DFT results

Compound; Space group; System; Functional; Energy of formation [eV]
chalcopyrite AgInS2; I-42d, no. 122; neutral V(S), S-rich growth conditions; r2SCAN; 2.1
SrZn13; Fm-3c; neutral Sr vacancy, Sr-rich; r2SCAN; 3.2